- CrPdNi4 (F-43m): PET-OMat-S (machine-learned potential) (remark: not the ground state) Voigt–Reuss–Hill shear modulus 83.65 GPa, isotropic Young's modulus in the Voigt–Reuss–Hill (VRH) scheme 215.3 GPa, C11 259.9 GPa, C12 122.4 GPa, C44 95.33 GPa, Poisson's ratio from the Hill-averaged bulk and shear moduli 0.287
- InScY₂N₄ (Pmmm): MACE-MPA-0 (machine-learned potential) Voigt–Reuss–Hill shear modulus 110.3 GPa, isotropic Young's modulus in the Voigt–Reuss–Hill (VRH) scheme 269.0 GPa, Poisson's ratio from the Hill-averaged bulk and shear moduli 0.219, polycrystalline P-wave velocity 7.149 km/s, aggregate shear-wave velocity V_S 4.289 km/s, θ_D from elastic constants 591.5 K
- Ni₅Ag (Pmmm): MACE-MPA-0 (machine-learned potential) Voigt–Reuss–Hill shear modulus 68.09 GPa, isotropic Young's modulus in the Voigt–Reuss–Hill (VRH) scheme 180.2 GPa, Poisson's ratio from the Hill-averaged bulk and shear moduli 0.323, polycrystalline P-wave velocity 5.333 km/s, aggregate shear-wave velocity V_S 2.725 km/s, θ_D from elastic constants 395.8 K
- Au2HgSnS3Te (Cm): PET-MAD-S 1.6 (machine-learned potential) Voigt–Reuss–Hill shear modulus 9.18 GPa, isotropic Young's modulus in the Voigt–Reuss–Hill (VRH) scheme 24.51 GPa, Poisson's ratio from the Hill-averaged bulk and shear moduli 0.335, polycrystalline P-wave velocity 2.260 km/s, aggregate shear-wave velocity V_S 1.125 km/s, θ_D from elastic constants 125.5 K
- IrW₇ (Pm3̄): GGA-PBEsol Voigt–Reuss–Hill shear modulus 152.5 GPa, isotropic Young's modulus in the Voigt–Reuss–Hill (VRH) scheme 396.1 GPa, C11 634.2 GPa, C12 174.6 GPa, C44 115.3 GPa, Poisson's ratio from the Hill-averaged bulk and shear moduli 0.299
- GaTlCdSe₂Te₂ (C2): MACE-MPA-0 (machine-learned potential) Voigt–Reuss–Hill shear modulus 11.83 GPa, isotropic Young's modulus in the Voigt–Reuss–Hill (VRH) scheme 30.52 GPa, Poisson's ratio from the Hill-averaged bulk and shear moduli 0.290, polycrystalline P-wave velocity 2.645 km/s, aggregate shear-wave velocity V_S 1.438 km/s, θ_D from elastic constants 148.7 K
- GdYIr3Ga (R3m): PET-OMat-S (machine-learned potential) Voigt–Reuss–Hill shear modulus 57.74 GPa, isotropic Young's modulus in the Voigt–Reuss–Hill (VRH) scheme 154.5 GPa, C11 263.5 GPa, C12 95.60 GPa, C13 112.6 GPa, C33 260.9 GPa
- SnIn₂Se₄ (C2/m): PET-OMAD-S (machine-learned potential) Voigt–Reuss–Hill shear modulus 20.04 GPa, isotropic Young's modulus in the Voigt–Reuss–Hill (VRH) scheme 51.89 GPa, Poisson's ratio from the Hill-averaged bulk and shear moduli 0.295, polycrystalline P-wave velocity 3.406 km/s, aggregate shear-wave velocity V_S 1.837 km/s, θ_D from elastic constants 204.7 K